Simulation summary

gaseous BaO, name: barium monoxide
functional: binary-encounter-Bethe (BEB) theory on Hartree-Fock orbitals with an ωB97M-V threshold
remark: not checked against measurements; too low, as an outer core shell is left out
k$_{iz}$ (Maxwellian, T$_{e}$ = 2 eV): 2.4e-15 m³/s
k$_{iz}$ (Maxwellian, T$_{e}$ = 3 eV): 9.7e-15 m³/s
k$_{iz}$ (Maxwellian, T$_{e}$ = 5 eV): 3.4e-14 m³/s
k$_{iz}$ (Maxwellian, T$_{e}$ = 10 eV): 1e-13 m³/s

gaseous AsI3, name: arsenic triiodide
functional: ωB97M-V without VV10//ωB97X-D3(BJ)
remark: not checked against measurements
average static electronic dipole polarizability: 21.1 Å³

H-covered Ge(111), reaction SiH3(g) + H* → SiH4(g) (abstraction by a radical) at a surface Ge atom, 1.25 nm² surface cell
functional: r²SCAN+rVV10
remark: this method missed its lab check on barriers; no saddle was found; the barrier from the intact adsorbed state is unknown
activation energy from the start of the reaction path: 0.00 eV

Mo(CO)/t-MoSi$_{2}$(112) (Si-terminated)
functional: optB88-vdW//rev-vdW-DF2
remark: the same calculation in rev-vdW-DF2 missed its lab check
ΔE$_{form}$ (ref. Mo(s), CH$_{4}$(g), H$_{2}$O(g), H$_{2}$(g)): 1.40 eV

diamond cubic Si, pair made of a substitutional antimony atom and a substitutional zinc atom, charge 0, spin 1/2, about Cs symmetry, nucleus: Si with 1 Zn at 2.32 Å and 3 Si at 2.33 to 2.34 Å, 4.01 Å from the atom with the most spin
functional: DFT-HSE06
remark: probably depends on the cell's size; rough, as it's sensitive to the k-mesh; the isotropic part lacks core polarization
²⁹Si isotropic hf coupling (A$_{xx}$ + A$_{yy}$ + A$_{zz}$)/3: 10.9 MHz
axial component b of the ²⁹Si hyperfine tensor (A∥ = a + 2b): -1.10 MHz

Al$_{3}$La$_{2}$Ge$_{4}$ (Cmce), r2SCAN-relaxed structure, a < c < b
functional: r²SCAN+SOC
mean Fermi velocity v$_{F}$: 6.14 ×10⁵ m/s

GaP (F$\bar{4}$3m), intrinsic-type stacking fault on the (111) plane, free-electron density of 2×10²⁰ /cm³
functional: PBEsol on r²SCAN geometries
remark: not checked against measurements
planar fault energy: 36.0 mJ/m²

bare Ir(111) slab, intact adsorbed MoCl5, at a coverage of 0.98/nm²
functional: r²SCAN on r²SCAN+rVV10 geometries
remark: may be in another magnetic state
work function of the adsorbate-covered surface: 5.83 eV

ferroelectric Pca21-phase HfO$_{2}$ with uncompensated V_O (1.56% of O sites), variable-cell relaxation to zero stress, Hf$_{32}$O$_{63}$ supercell
functional: r²SCAN+rVV10
effective CN of Hf: 6.7
d$_{mean}$(Hf), bond length: 2.130 Å
effective CN of O: 3.4
d$_{mean}$(O), bond length: 2.129 Å

Si0.5Ge0.5(100)-(2×1), with one H on each dimer atom, band of the rock of CH3 bonded to Si (mixed with the antisymmetric Si-C stretch of CH3 bonded to Si; the 2nd highest in wavenumber of 3 such; 2 modes per cell) at the reacting site after the step Si-H* + SiMe3(NMe2) → Si-SiMe3* + HNMe2, 1.2 nm² cell
functional: DFT-PBEsol
remark: not checked against measurements; one random arrangement of the alloy; the product may have lower forms; rough, from few k-points
in-plane IR intensity per cell (x + y): 12 km/mol

freestanding Ga$_{2}$O$_{3}$ membrane with ($\bar{2}$01) faces and 6 cation layers, taken from the β polymorph (C2/m), indexing cell 12.2 × 3.0 × 5.8 Å, surface cell 2×1, H$_{2}$O coverage per face: 1 per 45 Å²
functional: r²SCAN+rVV10
remark: not checked against measurements
effective coordination number in cation layer 1 from the surface, averaged over both faces: 4.6
effective coordination number in cation layer 2 from the surface, averaged over both faces: 4.9
effective coordination number in cation layer 3 from the surface, averaged over both faces: 4.9

aqueous conversion of [La(OH)2(H2O)5]⁺ (distorted pentagonal bipyramidal, singlet) to [La(OH)2(H2O)4]⁺ (octahedral, singlet), equation balanced using liquid H2O
functional: r²SCAN-D4/SMD//B3LYP-D4 with no outer waters
remark: not checked against measurements
standard Gibbs energy change (ΔG°, 25 °C): -0.9 kJ mol⁻¹

H interstitial in an amorphous Ga-Zn mixed oxide (Ga:Zn = 1:1 by moles of metal), averaged over sites
functional: HSE06 (relaxed in HSE06)
remark: a learned potential made the glass; not checked against measurements; the RPA puts such levels lower in energy
+1/-1 charge-state transition level measured downward from the CBM (non-hydride configurations excluded at -1): -0.32 eV

cyclo[C(C)CHCHCHCHCH] adsorbed on Mo(110)
functional: rev-vdW-DF2
remark: this method missed its lab check
ΔE$_{form}$ (ref. CH$_{4}$(g) and H$_{2}$(g)): 5.26 eV

amorphous Al$_{2}$O$_{3}$ with 7.2 OH per 100 Å² of surface, reaction [C2H5O]* + MoOCl4 → Cl* + [C2H5O]MoOCl3 at a full inhibitor layer of ethanol (bound by EtOH + OH* → C2H5O* + H2O; 5.4 per nm²), less one molecule per cell,, 1.11 nm² supercell
functional: r²SCAN+rVV10
remark: not checked against measurements; in the adsorbed product the ligand only bridges to the surface; one patch of a glass that a learned potential made; the slab has a lower form
adsorbed-product state energy with respect to the isolated reactants: -0.64 eV

gas-phase reaction AuMe(N2) → AuMe + N2
functional: ωB97M-V//PBE0-D3(BJ)
remark: this method missed its lab check
bond dissociation enthalpy (BDE) at 298 K: 54.3 kJ mol⁻¹
reaction Gibbs free energy at 298 K and 1 bar: 14 kJ mol⁻¹
reaction Gibbs free energy at 500 K and 1 bar: -14 kJ mol⁻¹
reaction Gibbs free energy at 700 K and 1 bar: -41 kJ mol⁻¹